DFT results

Within PET-MAD-S 1.6+D3(BJ) (machine-learned potential), InGaAlN3 (#156) (+1.5% (0001) biaxial strain) is found to have a strain energy per atom of 6.303 meV per atom and an average of the two in-plane principal stresses (tension taken as positive) of 5.311 GPa.

Within r2SCAN+rVV10, SrPbTi2O6 (#123) (+2% (001) biaxial strain) is found to have an atomic volume of 12.3 A^3/atom.

Na2SeO (#187) (at 2.5 GPa) was studied in PBE, where its atomic volume equals 18.2 A^3/atom.

Within PBEsol, HfSn (R-3m) is found to have a heat of formation of -0.24 eV/atom.

Ge3Si3N8 (#5) was studied in PW91, where its calculated min. direct gap equals 3.111 eV.

Ge2TeSe (#26) (uniaxial ε_[100] = -3.6%, ε_⊥ = 0) was studied in rev-vdW-DF2, where its uniaxial tensile stress (negative in compression) equals -3.269 GPa.

Within SevenNet-l3i5 (machine-learned potential), Cu2InGaSe4 (#82) is found to have an atomic volume of 24.0 A^3/atom.

Ga4Al4As7Sb (Pm) (-3% uniaxial strain along [001], other dimensions held) was studied in HSE06@PBE, where its calculated min. direct gap equals 1.322 eV.